DFT results

Within r²SCAN, LaAgW2O8 [P-1] is found to have an electron DOS mass mde of 2.9 m₀, a NC (300 K) of 1.2e+20 cm^-3, a ΔE to next CB of 0.61 eV, an effective mass (holes) of 1.7 m₀, a mh* (DOS) of 2.1 m₀ and an effective density of states at the valence band edge at 300 K of 7.5e+19 cm^-3. Rb2PbPdBr6 [Fm-3m] was studied in r2SCAN+rVV10, where its electron DOS mass mde equals 4.7 m₀, its NC (300 K) equals 2.5e+20 cm^-3, its energy separation to the next conduction band of the same spin equals 0.00 eV, its effective mass (holes) equals 0.20 m₀, its mh* (DOS) equals 0.46 m₀ and its effective density of states at the valence band edge at 300 K equals 7.9e+18 cm^-3. PbLu2Se4 [Pnma] was studied in r2SCAN+rVV10, where its electron DOS mass mde equals 1.1 m₀, its NC (300 K) equals 3e+19 cm^-3, its ΔE to next CB equals 0.00 eV, its effective mass (holes) equals 0.92 m₀, its mh* (DOS) equals 0.98 m₀ and its effective density of states at the valence band edge at 300 K equals 2.4e+19 cm^-3. BiSbO4 [Cmcm] was studied in r²SCAN, where its electron DOS mass mde equals 1.1 m₀, its NC (300 K) equals 2.8e+19 cm^-3, its ΔE to next CB equals 1.50 eV, its effective mass (holes) equals 1.6 m₀, its mh* (DOS) equals 3.7 m₀ and its effective density of states at the valence band edge at 300 K equals 1.8e+20 cm^-3. Pb2Sn3S8 [C2/m] was studied in r2SCAN+rVV10, where its electron DOS mass mde equals 0.95 m₀, its NC (300 K) equals 2.3e+19 cm^-3, its ΔE to next CB equals 0.66 eV, its effective mass (holes) equals 0.70 m₀, its mh* (DOS) equals 1.2 m₀ and its effective density of states at the valence band edge at 300 K equals 3.2e+19 cm^-3. Within r2SCAN+rVV10, Sr5PbS6 [C2/m] is found to have an electron DOS mass mde of 1.0 m₀, a NC (300 K) of 2.6e+19 cm^-3, a ΔE to next CB of 0.57 eV, an effective mass (holes) of 3.6 m₀, a mh* (DOS) of 5.3 m₀ and an effective density of states at the valence band edge at 300 K of 3e+20 cm^-3. SrCr2PaO8 [I-4m2] was studied in r2SCAN+U, where its electron DOS mass mde equals 4.0 m₀, its NC (300 K) equals 2e+20 cm^-3, its energy separation to the next conduction band of the same spin equals 1.09 eV, its opposite-spin CB edge relative to the overall CB minimum equals 0.75 eV, its effective mass (holes) equals 3.9 m₀ and its mh* (DOS) equals 2.6 m₀. Within r2SCAN+U, Ce3CCl5 [C2/c] is found to have an electron DOS mass mde of 14 m₀, a NC (300 K) of 1.4e+21 cm^-3, an energy separation to the next conduction band of the same spin of 0.00 eV, an opposite-spin CB edge relative to the overall CB minimum of 0.53 eV, a mh* (DOS) of 18 m₀ and an effective density of states at the valence band edge at 300 K of 1.9e+21 cm^-3. ZnNb4Te8 [F-43m] was studied in r2SCAN+rVV10, where its electron DOS mass mde equals 4.4 m₀, its NC (300 K) equals 2.3e+20 cm^-3, its energy separation to the next conduction band of the same spin equals 0.11 eV, its opposite-spin CB edge relative to the overall CB minimum equals 0.01 eV, its effective mass (holes) equals 0.60 m₀ and its mh* (DOS) equals 1.0 m₀. TiNbSbO6 [P-1] was studied in r²SCAN, where its electron DOS mass mde equals 5.2 m₀, its NC (300 K) equals 3e+20 cm^-3, its ΔE to next CB equals 0.01 eV, its effective mass (holes) equals 1.3 m₀, its mh* (DOS) equals 2.6 m₀ and its effective density of states at the valence band edge at 300 K equals 1e+20 cm^-3. Within r2SCAN+rVV10, Fr2TaSCl5 [I4mm] is found to have an electron DOS mass mde of 2.6 m₀, a NC (300 K) of 1.1e+20 cm^-3, a ΔE to next CB of 0.64 eV, an effective mass (holes) of 3.5 m₀, a mh* (DOS) of 5.2 m₀ and an effective density of states at the valence band edge at 300 K of 3e+20 cm^-3. Within r²SCAN, Tl2AgAl3F12 [R-3m] is found to have an electron DOS mass mde of 4.9 m₀, a NC (300 K) of 2.8e+20 cm^-3, a ΔE to next CB of 0.74 eV, a mh* (DOS) of 40 m₀, an effective density of states at the valence band edge at 300 K of 6.3e+21 cm^-3 and an energy offset between the first and second valence bands of 0.00 eV. Within r2SCAN+U+rVV10, RbCuCoCl4 [P21/m] is found to have an electron DOS mass mde of 19 m₀, a NC (300 K) of 2.1e+21 cm^-3, an energy separation to the next conduction band of the same spin of 0.06 eV, an effective mass (holes) of 8.8 m₀, a mh* (DOS) of 9.4 m₀ and an effective density of states at the valence band edge at 300 K of 7.2e+20 cm^-3. C15H10N2OS [P-1] was studied in r2SCAN+rVV10, where its electron DOS mass mde equals 15 m₀, its NC (300 K) equals 1.5e+21 cm^-3, its ΔE to next CB equals 0.00 eV, its effective mass (holes) equals 4.2 m₀, its mh* (DOS) equals 8.4 m₀ and its effective density of states at the valence band edge at 300 K equals 6.1e+20 cm^-3. AcZnPuO6 [P312] was studied in r²SCAN, where its electron DOS mass mde equals 4.6 m₀, its NC (300 K) equals 2.5e+20 cm^-3, its energy separation to the next conduction band of the same spin equals 0.11 eV, its opposite-spin CB edge relative to the overall CB minimum equals 0.17 eV, its effective mass (holes) equals 2.6 m₀ and its mh* (DOS) equals 4.4 m₀. Ca2AlWO6 [P21/c] was studied in r2SCAN+U, where its electron DOS mass mde equals 3.0 m₀, its NC (300 K) equals 1.3e+20 cm^-3, its energy separation to the next conduction band of the same spin equals 0.00 eV, its opposite-spin CB edge relative to the overall CB minimum equals 0.45 eV, its effective mass (holes) equals 5.5 m₀ and its mh* (DOS) equals 5.6 m₀. AcTeF [P63/mmc] was studied in r2SCAN+rVV10, where its electron DOS mass mde equals 0.32 m₀, its NC (300 K) equals 4.5e+18 cm^-3, its ΔE to next CB equals 1.79 eV, its effective mass (holes) equals 1.1 m₀, its mh* (DOS) equals 1.7 m₀ and its effective density of states at the valence band edge at 300 K equals 5.4e+19 cm^-3. K3EuSi2O7 [P63/mmc] was studied in r²SCAN, where its electron DOS mass mde equals 4.3 m₀, its NC (300 K) equals 2.2e+20 cm^-3, its energy separation to the next conduction band of the same spin equals 0.00 eV, its opposite-spin CB edge relative to the overall CB minimum equals 3.21 eV, its effective mass (holes) equals 13 m₀ and its mh* (DOS) equals 10 m₀. Within r²SCAN, half-Heusler TiCoAs is found to have an electron DOS mass mde of 5.6 m₀, a NC (300 K) of 3.3e+20 cm^-3, a ΔE to next CB of 0.20 eV, an effective mass (holes) of 1.2 m₀, a mh* (DOS) of 5.8 m₀ and an effective density of states at the valence band edge at 300 K of 3.5e+20 cm^-3. Ba2GaAsTe5 [Pnma] was studied in r2SCAN+rVV10, where its electron DOS mass mde equals 0.70 m₀, its NC (300 K) equals 1.5e+19 cm^-3, its ΔE to next CB equals 0.00 eV, its effective mass (holes) equals 2.8 m₀, its mh* (DOS) equals 6.9 m₀ and its effective density of states at the valence band edge at 300 K equals 4.6e+20 cm^-3. Within r²SCAN, MgNb2O6 [C2/m] is found to have an electron DOS mass mde of 6.5 m₀, a NC (300 K) of 4.2e+20 cm^-3, a ΔE to next CB of 0.23 eV, an effective mass (holes) of 2.8 m₀, a mh* (DOS) of 7.6 m₀ and an effective density of states at the valence band edge at 300 K of 5.3e+20 cm^-3. KBaHI2 [P4/nmm] was studied in r2SCAN+rVV10, where its electron DOS mass mde equals 1.0 m₀, its NC (300 K) equals 2.5e+19 cm^-3, its ΔE to next CB equals 0.55 eV, its effective mass (holes) equals 3.6 m₀, its mh* (DOS) equals 7.3 m₀ and its effective density of states at the valence band edge at 300 K equals 5e+20 cm^-3. DyAgSe2 [I41md] was studied in r²SCAN, where its electron DOS mass mde equals 0.23 m₀, its NC (300 K) equals 2.8e+18 cm^-3, its ΔE to next CB equals 0.25 eV, its effective mass (holes) equals 0.49 m₀, its mh* (DOS) equals 1.6 m₀ and its effective density of states at the valence band edge at 300 K equals 5.3e+19 cm^-3. Within r²SCAN, SrSnO3 [R-3c] is found to have an electron DOS mass mde of 0.34 m₀, a NC (300 K) of 5.1e+18 cm^-3, a ΔE to next CB of 3.64 eV, an effective mass (holes) of 1.8 m₀, a mh* (DOS) of 4.3 m₀ and an effective density of states at the valence band edge at 300 K of 2.3e+20 cm^-3.